{"compound": "reaction of adsorbed N,N'-dimethylacetamidinate with adsorbed NH₃ to give adsorbed N,N'-dimethylacetamidine and adsorbed NH₂ on Cu(111)", "system": "HMe-amd: N,N'-dimethylacetamidine, Me-amd: N,N'-dimethylacetamidinate", "method": "optB88-vdW//rev-vdW-DF2", "remark": "not checked against measurements", "energy of reaction with all species adsorbed separately [eV]": 0.52}
{"compound": "phosphorus-doped oxide (PSG) with 1 P per 8 Si (Si₃₂P₄O₇₄ cell)", "system": "one HCl molecule, closest guest–host pair H···O at 1.36 Å, in one cell's bottleneck, bounded by a ring of 8 Si, 2 P and 10 O and centred 2.03 Å from the nearest atom of the glass without the guest", "method": "r²SCAN on r²SCAN+rVV10 geometries", "remark": "not checked against measurements; the glass is a bond-switching model; for the intact gas, which may also react with the glass", "bottleneck energy of the easiest permeation path through the glass, relative to the permeant in vacuum [eV]": 0.86, "migration energy E_m (deepest site to the peak of the lowest-barrier path across the glass) [eV]": 1.10}